{"formula": "surface-bound Mo(PF3)6 on (001)-oriented, Mo/N-terminated beta-phase Mo2N", "xc": "RPBE//rev-vdW-DF2", "remark": "the same calculation in rev-vdW-DF2 missed its lab check", "adsorbate binding energy (negative = attractive) [eV]": 0.47, "formation energy w.r.t. Mo(s) + HF(g) + PH3(g) + H2(g) [eV]": -7.46}
{"formula": "single-layer GeSe with the SnS-type structure", "case": "with -1% strain applied biaxially, polarization flipped uniformly at constant lattice parameters", "xc": "HSE06 on r²SCAN+rVV10 geometries", "remark": "not checked against measurements; not at this method's own saddle", "switching barrier E_b [meV per 4-atom cell]": 341.53}
{"formula": "amorphous indium gallium zinc oxide with an atomic ratio of In:Ga:Zn = 2:1:1", "case": "O atom (bonded to 3 In and 1 Ga at 1.97 to 2.22 Å), pristine structure from quench run 6", "xc": "r2SCAN", "remark": "such values missed their lab check; a learned potential made the glass", "¹⁷O QCC (C_Q) [MHz]": 3.53, "asymmetry η_Q of the quadrupole coupling tensor": 0.47}
{"formula": "the reaction NH* → H* + N* on Cu(111)", "xc": "rev-vdW-DF2", "remark": "not checked against measurements", "ΔE_rxn (species adsorbed separately) [eV]": 1.24}